Calculated properties

1. rhombohedral AlBN$_2$ (space group R3m), neutral Va$_\text{Al}$, periodic cell with 28 atoms: LDA total spin magnetic moment of the cell 3 μ_B, largest on-site spin moment 0.297 μ_B
2. monoclinic Si$_2$GeN$_4$ (space group P2$_1$/m), C$_\text{N}$ (site 2 of 4), sublattice concentration 1/16: PBEsol total spin magnetic moment of the cell 0.999 μ_B, largest on-site spin moment 0.354 μ_B
3. antiperovskite Na$_3$OBr, Te$_\text{Br}$, sublattice concentration 1/8: LDA (VWN) total spin magnetic moment of the cell 1 μ_B, largest on-site spin moment 0.180 μ_B
4. TiBr$_3$, Pb$_\text{Ti}$ in a sheet, sublattice concentration 1/8: PBEsol (remark: doubtful) total spin magnetic moment of the cell 6 μ_B
5. rhombohedral SrTiO$_3$ (space group R3m), Bi$_\text{Ti}$, sublattice concentration 1/7: revPBE total spin magnetic moment of the cell 1 μ_B, largest on-site spin moment 0.172 μ_B
6. GdLuO3 (space group P3m1), Ca substituting for Lu, 16.7% Ca: PBEsol total spin magnetic moment of the cell 41 μ_B, largest on-site spin moment 6.748 μ_B
7. alpha-Bi2SeO5 (space group Aem2), neutral Bi vacancy (site 2 of 3), 32-atom cell: rVV10 total spin magnetic moment of the cell 1 μ_B, largest on-site spin moment 0.527 μ_B
8. orthorhombic AlGa$_2$N$_3$ (space group Imm2), neutral Va$_\text{N}$ (next to 1 Al and 3 Ga), periodic cell with 30 atoms: PBEsol total spin magnetic moment of the cell 1 μ_B, largest on-site spin moment 0.054 μ_B
9. trigonal ordered Hf$_{0.5}$Ti$_{0.5}$S$_2$ (space group P$\bar{3}$m1), Sb$_\text{Hf}$, 25% Sb-doped: PBE (remark: doubtful: the moment doesn't fit the electron count, so bands are partly filled on this k-mesh) total spin magnetic moment of the cell 0.526 μ_B, largest on-site spin moment 0.076 μ_B
10. ordered In0.5Ga0.5AlO3 (space group Cm, monoclinic), neutral vacant Al site (Va_Al) (4-fold site), supercell of 30 atoms: PW91 total spin magnetic moment of the cell 2.999 μ_B, largest on-site spin moment 0.463 μ_B
11. beta-Y$_2$Si$_2$O$_7$ (space group C2/m), Al$_\text{Si}$, sublattice concentration 1/6: PBEsol total spin magnetic moment of the cell 1 μ_B, largest on-site spin moment 0.291 μ_B
12. monoclinic HfO$_2$ (space group P2$_1$/c), N$_\text{O}$ (3-fold site), 6.25% N-doped: PBE total spin magnetic moment of the cell 1 μ_B, largest on-site spin moment 0.252 μ_B
13. cubic WO$_3$ (space group Pm$\bar{3}$m), neutral Va$_\text{W}$, periodic cell with 32 atoms: PBE total spin magnetic moment of the cell 6.001 μ_B, largest on-site spin moment 0.698 μ_B
14. orthorhombic LaCuOS (space group Cmme), Mg$_\text{Cu}$, doped with 25% magnesium and biaxially strained by +0.5% in the (110) plane: revPBE+D3(BJ) (remark: doubtful: the moment doesn't fit the electron count, so bands are partly filled on this k-mesh) total spin magnetic moment of the cell 0.651 μ_B, largest on-site spin moment 0.023 μ_B
15. M'-type YTaO$_4$, neutral H$_\text{i}$, periodic cell with 24 atoms: PBE total spin magnetic moment of the cell 1 μ_B
16. monoclinic ordered Sc$_{0.6}$In$_{0.4}$N (space group C2/m), Ti$_\text{In}$, sublattice concentration 1/6: LDA (remark: doubtful) total spin magnetic moment of the cell 0.239 μ_B, largest on-site spin moment 0.109 μ_B
17. alpha-MnSO$_4$, neutral S$_\text{i}$, periodic cell with 36 atoms: PBE total spin magnetic moment of the cell 30 μ_B, largest on-site spin moment 4.528 μ_B
18. beta-V2O5 (space group P21/m), neutral V vacancy (9-fold site), 28-atom cell: PBE+D3(BJ) (remark: doubtful) total spin magnetic moment of the cell 2.997 μ_B, largest on-site spin moment 0.859 μ_B
19. rhombohedral InSe, Ge$_\text{In}$ (site 1 of 2), sublattice concentration 1/14: vdW-DF2 (remark: doubtful) total spin magnetic moment of the cell 0.001 μ_B, largest on-site spin moment 0.000 μ_B
20. Al3B5N8 (space group Cm), S substituting for N (site 4 of 6), 1 in 16: PBEsol total spin magnetic moment of the cell 1 μ_B, largest on-site spin moment 0.111 μ_B
21. chalcopyrite MgSiN$_2$, neutral Va$_\text{Si}$, periodic cell with 32 atoms: rSCAN total spin magnetic moment of the cell 4 μ_B, largest on-site spin moment 0.579 μ_B
22. beta-Si3N4 (space group P63/m), S substituting for N (site 2 of 2), 1 in 16: PBE (remark: doubtful) total spin magnetic moment of the cell 0.159 μ_B, largest on-site spin moment 0.010 μ_B
23. trigonal Ge$_2$Si (space group P3m1), neutral Va$_\text{Si}$ (site 2 of 2), periodic cell with 24 atoms: r2SCAN (remark: doubtful) total spin magnetic moment of the cell 0.110 μ_B, largest on-site spin moment 0.019 μ_B
24. hexagonal ordered Ge$_{1.5}$Si$_{1.5}$N$_4$ (space group P$\bar{6}$), C$_\text{N}$ (next to 3 Si), sublattice concentration 1/16: PBEsol total spin magnetic moment of the cell 1 μ_B, largest on-site spin moment 0.228 μ_B
25. tetragonal AlGa$_2$As$_3$ (space group I$\bar{4}$m2), neutral Va$_\text{Ga}$, periodic cell with 54 atoms: PBE (remark: doubtful: the moment doesn't fit the electron count, so bands are partly filled on this k-mesh) total spin magnetic moment of the cell 1.25 μ_B, largest on-site spin moment 0.103 μ_B
26. Ga2SeS (space group P-6m2), Zn substituting for Ga (next to 1 Ga and 3 Se), 1 in 16: PBE+D3(BJ) (remark: doubtful: the moment doesn't fit the electron count, so bands are partly filled on this k-mesh) total spin magnetic moment of the cell 0.562 μ_B, largest on-site spin moment 0.047 μ_B
27. rhombohedral ordered In$_{0.5}$Ga$_{0.5}$N (space group R3m), S$_\text{N}$ (next to 1 Ga and 3 In), 25% S-doped: RPBE (remark: doubtful: the moment doesn't fit the electron count, so bands are partly filled on this k-mesh) total spin magnetic moment of the cell 0.635 μ_B, largest on-site spin moment 0.227 μ_B
28. MnZnO2 (space group P1), neutral O vacancy (site 3 of 4), 32-atom cell: r2SCAN total spin magnetic moment of the cell 0.000 μ_B, largest on-site spin moment 3.940 μ_B
29. monoclinic HfZrTi$_2$O$_8$ (space group P2), neutral Cu$_\text{i}$, periodic cell with 36 atoms: PBE (remark: doubtful) total spin magnetic moment of the cell 0.474 μ_B, largest on-site spin moment 0.085 μ_B
30. tetragonal Mg$_2$SnSiN$_4$ (space group I$\bar{4}$), neutral Va$_\text{Sn}$, periodic cell with 32 atoms: LDA total spin magnetic moment of the cell 4 μ_B, largest on-site spin moment 0.510 μ_B
31. monoclinic Na$_3$AlP$_2$ (space group C2/c), neutral Va$_\text{Al}$, periodic cell with 24 atoms: PBE total spin magnetic moment of the cell 3 μ_B, largest on-site spin moment 0.531 μ_B
32. tetragonal AlHf$_2$VO$_8$ (space group I$\bar{4}$), neutral Va$_\text{Hf}$ (site 1 of 2), periodic cell with 24 atoms: r2SCAN total spin magnetic moment of the cell 4 μ_B, largest on-site spin moment 0.661 μ_B